Calculated properties

Compound	Space group	System	Theory	Remark	Result
Mo3Si	Pm-3n	Pt in solid solution, rich limits set by the pure elements or spontaneous vacancies, ignoring other compounds	RPBE on r2SCAN geometries	the same calculation in r2SCAN missed its lab check; this route is in doubt	equilibrium E_a for Mo-vacancy-assisted diffusion from the ground-state site, Mo-rich 5.26 eV; equilibrium E_a for Mo-vacancy-assisted diffusion from the ground-state site, Si-rich 3.22 eV
MoC	P-6m2	dissolved Rh, rich limits set by the pure elements or spontaneous vacancies, ignoring other compounds	RPBE on r2SCAN geometries	the same calculation in r2SCAN missed its lab check	equilibrium E_a for Mo-vacancy-assisted diffusion from the ground-state site, Mo-rich 8.28 eV; equilibrium E_a for Mo-vacancy-assisted diffusion from the ground-state site, C-rich 7.91 eV
Mo2C	Pbcn	dissolved Nb, rich limits set by the pure elements or spontaneous vacancies, ignoring other compounds	r2SCAN	this method missed its lab check	equilibrium E_a for Mo-vacancy-assisted diffusion from the ground-state site, Mo-rich 5.05 eV; equilibrium E_a for Mo-vacancy-assisted diffusion from the ground-state site, C-rich 4.80 eV
MoN	Pnma	Zn in solid solution, rich limits set by the pure elements or spontaneous vacancies, ignoring other compounds	RPBE on r2SCAN geometries	the same calculation in r2SCAN missed its lab check; the perfect host can distort, which makes this less sure; this route is in doubt	equilibrium E_a for Mo-vacancy-assisted diffusion from the ground-state site, Mo-rich 3.12 eV; equilibrium E_a for Mo-vacancy-assisted diffusion from the ground-state site, N-rich 2.68 eV
Mo3Al	Pm-3n	dissolved Ca, rich limits set by the pure elements or spontaneous vacancies, ignoring other compounds	RPBE on r2SCAN geometries	the same calculation in r2SCAN missed its lab check; this route is in doubt	equilibrium E_a for Mo-vacancy-assisted diffusion from the ground-state site, Mo-rich 5.54 eV; equilibrium E_a for Mo-vacancy-assisted diffusion from the ground-state site, Al-rich 5.23 eV
MoSi2	I4/mmm	dissolved Sc, rich limits set by the pure elements or spontaneous vacancies, ignoring other compounds	r2SCAN	this method missed its lab check; may not be converged with the cell's size; this route is in doubt	equilibrium E_a for Mo-vacancy-assisted diffusion from the ground-state site, Mo-rich 11.63 eV; equilibrium E_a for Mo-vacancy-assisted diffusion from the ground-state site, Si-rich 8.68 eV